First-principles data

With MS2, we obtain for Bi₂SnPb (#156) (-0.75% biaxial strain in the (0001) plane) a density of states within about 0.2 eV of the Fermi level of 0.305 states/eV per atom. With RPBE, we obtain for Au₃Cu (#221) (remark: doubtful) a density of states within about 0.2 eV of the Fermi level of 0.349 states/eV per atom and a mean Fermi velocity of 8.782 10⁵ m/s. With LDA, we obtain for CSi₄ (#12) a density of states within about 0.2 eV of the Fermi level of 0.296 states/eV per atom. Calculations on NaCl-type YS with WC yield a density of states within about 0.2 eV of the Fermi level of 0.438 states/eV per atom and a mean Fermi velocity of 9.004 10⁵ m/s. With vdW-DF-cx, we obtain for TiSnS₃Se (#156) (at 6 GPa) a density of states within about 0.2 eV of the Fermi level of 0.441 states/eV per atom. Calculations on CaFeCO2 (P4/mmm) with rev-vdW-DF2 yield a density of states within about 0.2 eV of the Fermi level of 0.394 states/eV per atom, a spin polarisation near the Fermi level of -8.10 % and a largest spin moment on one atom of 1.756 μB. Calculations on In₄AuPt (#166) with PBEsol yield a density of states within about 0.2 eV of the Fermi level of 0.347 states/eV per atom. Calculations on simple cubic Bi with PBE yield a density of states within about 0.2 eV of the Fermi level of 0.594 states/eV per atom and a mean Fermi velocity of 15.85 10⁵ m/s. Calculations on ordered Pt₂Ge₀.₅Si₀.₅ (#187) (at 2.5 GPa) with PBEsol yield a density of states within about 0.2 eV of the Fermi level of 0.471 states/eV per atom. Calculations on Mo₂GeC (#115) with PBE yield a density of states within about 0.2 eV of the Fermi level of 0.632 states/eV per atom and a mean Fermi velocity of 3.741 10⁵ m/s. With PBEsol, we obtain for ScGaS2Se (P2/m) (remark: doubtful) a density of states within about 0.2 eV of the Fermi level of 0.104 states/eV per atom. With PBEsol, we obtain for ordered TiSi₀.₅Ge₀.₅ (#187) (-2.4% biaxial strain in the (0001) plane, other dimensions held) (remark: doubtful) a density of states within about 0.2 eV of the Fermi level of 0.532 states/eV per atom. Calculations on BP (P63/mmc) with GFN1-xTB (tight binding) (remark: doubtful: it relaxed to a cell whose proportions differ from the given one's by over 8%) yield a density of states within about 0.2 eV of the Fermi level of 0.455 states/eV per atom, a mean Fermi velocity of 8.795 10⁵ m/s and an energy relative to the zinc blende structure of 1082 meV/atom. Calculations on Cd₃SnSe₂Te₂ (#99) (+3% biaxial strain in the (001) plane, other dimensions held) with r²SCAN+rVV10 yield a density of states within about 0.2 eV of the Fermi level of 0.171 states/eV per atom. With r2SCAN, we obtain for C15 Al₂Ca a density of states within about 0.2 eV of the Fermi level of 0.404 states/eV per atom. With LDA, we obtain for ordered NiGa₀.₅Al₀.₅ (#123) (-2% biaxial strain in the (110) plane) a density of states within about 0.2 eV of the Fermi level of 0.400 states/eV per atom, a mean Fermi velocity of 7.074 10⁵ m/s, an energy relative to the unstrained cell of 4.435 meV/atom and a mean in-plane stress, positive in tension of -2.996 GPa.